[DFT (r2SCAN)] La3Ir0.75Ta0.25O7 (Cmcm), random alloy: enthalpy of mixing = -1.4 meV per atom, enthalpic interaction parameter = -0.081 eV per shared site, net spin magnetization = 0.00 μ_B/atom, ρ_calc = 7.38 g/cm^3, deviation from Vegard's law, (V − V_Vegard)/V_Vegard = 0.5 %
[r2SCAN with HSE06 band edges] 8H-ZnS (P63mc), interstitial H: zero-phonon line (ZPL) for hole capture at q = -1 = 1.73 eV, lattice reorganization energy λ (h⁺ capture, initial q = -1) = 0.75 eV, ⟨ħω⟩ (h⁺ capture, initial q = -1) = 22 meV, lower bound on the Huang–Rhys factor S for hole capture in charge state -1 = 33.9, classical barrier height Eb for nonradiative h⁺ capture at q = -1 = 0.32 eV, peak photon energy emitted if hole capture by the -1 charge state is radiative = 0.98 eV
[DFT (r2SCAN)] hexagonal La2O3 (P-3m1), N–N defect pair (N_O–N_O) (remark: N_O–N_O(+4) may not be converged; the host may rearrange around N_O(+2); a level of N_O–N_O may be missing): binding energy for N_O^{••} + N_O^{••} -> (N_O-N_O)^{••••} (positive = bound) = 4.01 eV
[DFT (r2SCAN)] ordered Mg0.5Hg0.5S (P3m1), neutral missing Hg atom, under mercury-rich conditions: defect formation energy = 2.5 eV
[r2SCAN+rVV10 with HSE06 band edges] ZrIn3Sc3Se8 (R-3m), In antisite on the Sc site, in the growth environment that most promotes this defect: energy of defect formation with the Fermi level at the gap centre = 0.54 eV
[r2SCAN+rVV10] CdAt (P-3m1): monolayer IP = 5.72 eV, monolayer electron affinity = 3.59 eV, layer height h from lowest to highest nucleus = 6.08 Å, relaxation strain of the exfoliated layer = 0.0 %, interlayer d-spacing of the bulk = 9.57 Å, closest atomic contact between neighboring layers = 4.31 Å
[DFT (r2SCAN)] CuGa2O10Se3 (Pmna), neutral missing Se atom, Wyck. 4h, x/a = 0, y/b = 0.05, z/c = 0.62, Se-rich chemical potentials: defect formation energy = 4.3 eV
[r2SCAN+rVV10 with HSE06 band edges] SnHgAg2Te3S (Cm), missing Hg atom, in the growth environment that most promotes this defect (remark: further charges may be stable): energy of defect formation with the Fermi level at the gap centre = 1.10 eV
[r2SCAN+U] MoInO4(100) (P2_1/c), top layer O, then Mo: height of occupied surface states above the valence-band maximum (VBM) = 0.38 eV, half the trace of the surface stress tensor (tensile positive) = -0.7 N/m
[r2SCAN with HSE06 band edges] ordered ZnTe0.5S0.5 (Cm), missing Zn atom, at (0.23, 0, 0.75) on Wyckoff site 2a, growth optimized to form this defect: formation energy in the +2 charge state with the Fermi level at the valence band maximum = 1.88 eV, formation energy in the -1 charge state with the Fermi level at the valence band maximum = 2.13 eV, formation energy in the -2 charge state with the Fermi level at the valence band maximum = 2.82 eV
[DFT (r2SCAN)] Cd2GeAs4(100) (Pnma), top layer As, then Cd2As, from the bulk band edges: EA = 4.5 eV
[DFT (r2SCAN)] TiBa3O5(112) (I4/mcm), top layer half a layer of Ba, then O: half the trace of the surface stress tensor (tensile positive) = -0.1 N/m
[r2SCAN with HSE06 band edges] ZnO (P6_3mc), In replacing Zn, Wyckoff site 2b, x = 1/3, y = 2/3, z = 0.17: (+1/0) level relative to the valence band maximum = 2.41 eV, (+1/0) level's depth below the conduction band minimum = 0.03 eV; vs observed: ZnO (wurtzite, P63mc): defect level below the conduction band 63.2 meV (for In, donor, Zn site, liquid-helium temperature)
[DFT (r2SCAN)] antifluorite Mg2Ge(110), top layer Mg2Ge, then Mg2Ge: half the trace of the surface stress tensor (tensile positive) = 0.4 N/m
[DFT (r2SCAN)] (Ti0.25Cr0.75)2AlC (P6_3/mmc), random mixed crystal: volume = 12 Å3/atom
[r2SCAN with HSE06 band edges] B1 MgO, interstitial Zn (remark: further charges may be stable): (+2/+1) level relative to the valence band maximum = 5.37 eV, (+2/+1) level's depth below the conduction band minimum = 1.17 eV, (+1/0) level relative to the valence band maximum = 5.62 eV, (+1/0) level's depth below the conduction band minimum = 0.92 eV
[r2SCAN with HSE06 band edges] Na3AgO2 (Ibam), O vacancy (remark: further charges may be stable): N_unpaired (q = +1) = 1, N_unpaired (q = 0) = 0.00
[hybrid DFT (HSE06)] Cd2B2O5 (P-1), Ge on B's site, site 2i at 0.33 0.33 0.66: (+1/-1) level relative to the valence band maximum = 3.21 eV, (+1/-1) level's depth below the conduction band minimum = 1.14 eV
[r2SCAN+U] VZnO3(010) (Cmcm), top layer O, then ZnV: height of occupied surface states above the valence-band maximum (VBM) = 0.48 eV, half the trace of the surface stress tensor (tensile positive) = -1.5 N/m
[hybrid DFT (HSE06)] BaNb8O14 (Pbam), (110) surface, ending in Ba2O2 over Nb, from the bulk band edges: ionization potential (IP) = 3.2 eV
[DFT (r2SCAN)] Al2CuAgO4 (P-6m2), neutral missing Ag atom, under silver-rich conditions: defect formation energy without geometry optimisation = 0.89 eV
[r2SCAN with HSE06 band edges] pectolite (NaCa2Si3O9H), interstitial Si, in the growth environment that most promotes this defect: energy of defect formation with the Fermi level at the gap centre = 7.87 eV
[hybrid DFT (HSE06)] cubic CdTe, Na–H defect pair (Na_Cd–H_i): binding energy for Fermi level at the valence band maximum (positive = bound) = 0.59 eV, binding energy for Fermi level in the middle of the gap (positive = bound) = 0.59 eV, binding energy for Fermi level at the conduction band minimum (positive = bound) = 0.25 eV, binding energy for neutral pair from neutral constituents (positive = bound) = 2.10 eV
[hybrid DFT (HSE06)] ZnPSeS2 (C2/m): calculated monolayer bandgap Eg = 3.03 eV
[r2SCAN with HSE06 band edges] B4C (Cm), B vacancy, site 2a at 0.69 0 0.81 (remark: further charges may be stable): full width at half maximum of the emission band at 300 K for electron capture at charge 0 = 0.43 eV
[r2SCAN with HSE06 band edges] TiLa2O5 (Pnma), Cl replacing O, 4c (0.26, 0.25, 0.38): N_unpaired (q = +1) = 0.00, N_unpaired (q = 0) = 1, N_unpaired (q = -1) = 0.00
[hybrid DFT (HSE06)] wurtzite AlN, C–S defect pair (C_N–S_N) (remark: shallow levels aren't counted): most positive stable net charge = 2 e, lower limit of the stable charge-state range = 0 e
[DFT (r2SCAN)] monoclinic Ga2O3, Sn–vacancy defect pair (Sn_Ga–v_Ga) (remark: Sn_Ga–v_Ga(+2) can rearrange into a lower defect; the host may rearrange around Sn_Ga–v_Ga(+2); Sn_Ga–v_Ga can rearrange into a lower defect): metastable (+2/+1) level relative to the valence band maximum = 0.61 eV
[hybrid DFT (HSE06)] Ga2CaSe4 (Fddd), Ca antisite on the Ga site, Wyckoff position 32h (0.08, 0.3, 0.25) (remark: further charges may be stable): (0/-1) level relative to the valence band maximum = 0.54 eV, (0/-1) level's depth below the conduction band minimum = 2.50 eV
[r2SCAN+rVV10] monoclinic GeAs(20-1), top layer As, then 2 As: E_cleav = 21.3 meV/Å², half the trace of the surface stress tensor (tensile positive) = 0.5 N/m
[hybrid DFT (HSE06)] VKO3(100) (Pbcm), top layer O, then O, V and O, from the bulk band edges: ionization potential (IP) = 9.7 eV
[r2SCAN+U] Na14Mn2O9 (P-3), (2-1-11) surface, ending in Na over Na and Na3Mn: E_surf = 0.5 J m-2